Computed values

crystal & symmetry & system & functional & result \\
\hline
CoNiGeSi & Pmc2$_1$, #26 & - & PBEsol & formation enthalpy -0.5 eV/atom \\
GeBi$_2$Te$_4$ & - & atomically thin sheet, +1% in-plane biaxial strain & PW91 & ionization energy 5.2 eV \\